Simulation summary

| Compound | Symmetry | Theory | Result |
|---|---|---|---|
| Mg$_2$Ga$_2$Se$_5$ (magnesium gallium selenide) | No. 164 | DD-r2SCANH with spin-orbit coupling | calculated bandgap 1.5 eV |
| Sc$_2$Mo intermetallic | No. 129 | r²SCAN | theoretical density 4.82 g/cc; E$_{compound}$ − E$_{competing}$ phases 45 meV atom⁻¹; cohesive energy 4.52 eV atom⁻¹; Fermi-level density of states 0.76 per eV per atom |